First-principles data

When an ordered monolayer of the alkyne C20H38 (R-C≡CH → RCC* + ½ H2, R = octadecyl) on bare Cu(100) (3.94 molecules per nm², 1 per cell) is calculated with rev-vdW-DF2 (remark: this kind of calculation missed its lab check; such changes were mostly too negative), the ΔWF upon coating is -1.54 eV.